Calculated properties

formula; symmetry; system; functional; density of states within about 0.4 eV of the Fermi level [states/eV per atom]
ZnGeAs2; P-4m2; Al substituting for Ge, 1 in 8; HSE06; 0.199
ZrCoNiSn; #216; -; PBEsol; 0.911
Ta4WC2N3; Cm; -; HSE06; 0.278
ordered Hf₁.₅Zr₀.₅Rh; #99; Ti atom occupying a Hf lattice site (Ti_Hf) (next to 5 Hf, 4 Rh and 4 Zr), 1 in 12; HSE06; 0.528